Calculated properties

formula; space group; system; theory; remark; result
Ga2AlB2Sb5; Cm; -; r2SCAN; -; wavenumber of the lowest-lying optical phonon at the Brillouin zone centre (negative if imaginary) 49.34 cm^-1
LiNbO3-type zinc metagermanate; -; -2% uniaxial deformation along [11-20]; r2SCAN; -; "wavenumber of the lowest-lying optical phonon at the Brillouin zone centre (negative if imaginary) 127.9 cm^-1; mean electronic dielectric constant ε∞ 4.258; directionally averaged long-wavelength refractive index 2.063"
C4MoSi3; Cm, No. 8; -; MACE-MPA-0 (machine-learned potential); -; wavenumber of the lowest-lying optical phonon at the Brillouin zone centre (negative if imaginary) 162.8 cm^-1
HISSr; P6_3mc, No. 186; lattice parameters set to SrHSBr values; HSE06; -; wavenumber of the lowest-lying optical phonon at the Brillouin zone centre (negative if imaginary) 24.07 cm^-1
Ag2GaInSeTe3; P1, No. 1; 4 GPa; r2SCAN; doubtful: this method may have relaxed the cell to another structure than the given one; wavenumber of the lowest-lying optical phonon at the Brillouin zone centre (negative if imaginary) 23.61 cm^-1
Au2Mo3Ta; Amm2, No. 38; -; r2SCAN; -; wavenumber of the lowest-lying optical phonon at the Brillouin zone centre (negative if imaginary) 30.46 cm^-1
Br4GaHgSnTl; Cm, No. 8; -; PET-MAD-S 1.6 (machine-learned potential); -; wavenumber of the lowest-lying optical phonon at the Brillouin zone centre (negative if imaginary) 17.36 cm^-1
AsGa2N4Sb3; R3m, No. 160; lattice parameters set to In3Ga2N4As values; PBEsol; -; wavenumber of the lowest-lying optical phonon at the Brillouin zone centre (negative if imaginary) -78.93 cm^-1
Ag2MgS4Si; P-42m, No. 111; -; PBEsol; -; "wavenumber of the lowest-lying optical phonon at the Brillouin zone centre (negative if imaginary) 30.09 cm^-1; mean electronic dielectric constant ε∞ 6.202; directionally averaged long-wavelength refractive index 2.490"
gallium monosulfide; R-3m, No. 166; shear strain of +0.75% between the [11-20] and [0001] directions; r²SCAN+D3(BJ); -; wavenumber of the lowest-lying optical phonon at the Brillouin zone centre (negative if imaginary) 75.74 cm^-1
Ge3Si; P-4m2, No. 115; -; PBEsol; -; wavenumber of the lowest-lying optical phonon at the Brillouin zone centre (negative if imaginary) 80.50 cm^-1
PdV; Pmma, No. 51; +1.5% uniaxial deformation along [100]; rev-vdW-DF2; -; wavenumber of the lowest-lying optical phonon at the Brillouin zone centre (negative if imaginary) 55.90 cm^-1
ZrCo2P2; P-3m1; +1% uniaxial strain along [11-20]; HSE06; -; wavenumber of the lowest-lying optical phonon at the Brillouin zone centre (negative if imaginary) 179.1 cm^-1
CFe2Ga2Y; P4/mmm, No. 123; +3% (001) biaxial strain, out-of-plane dimension fixed; PET-OMat-S (machine-learned potential); -; wavenumber of the lowest-lying optical phonon at the Brillouin zone centre (negative if imaginary) 142.8 cm^-1
Br6Ca2KNa; R3, No. 146; lattice parameters set to KNaSr2Br6 values; HSE06; -; wavenumber of the lowest-lying optical phonon at the Brillouin zone centre (negative if imaginary) 37.69 cm^-1
Mg2Zn2SSe3; P3m1; -; PET-OMAD-S (machine-learned potential); -; wavenumber of the lowest-lying optical phonon at the Brillouin zone centre (negative if imaginary) 34.65 cm^-1